Computed values

* Na$_{4}$RhH$_{4}$ [I4/m, #87]: r2SCAN E$_{f}$ -0.26 eV/atom
* LiIr2Al4 [R-3m]: r2SCAN E$_{f}$ -0.82 eV/atom
* Zr$_{2}$TiS$_{3}$Cl$_{3}$ [P$\bar{1}$, #2]: r2SCAN+rVV10 E$_{f}$ -1.94 eV/atom
* potassium orthovanadate [Pnma, #62]: r2SCAN+U E$_{f}$ -2.32 eV/atom
* Bi$_{9}$Sb$_{4}$As$_{3}$ [R$\bar{3}$m, #166]: r2SCAN+rVV10 E$_{f}$ 0.06 eV/atom
* Sc$_{2}$SiS [Cmcm, #63]: r2SCAN E$_{f}$ -1.50 eV/atom
* CaGaC$_{3}$ [P6$_{3}$/mmc, #194]: r2SCAN E$_{f}$ -0.29 eV/atom
* Ba$_{3}$Si$_{6}$O$_{6}$(CN$_{2}$)$_{3}$N$_{4}$ [P1, #1]: PBE0 E$_{f}$ -1.60 eV/atom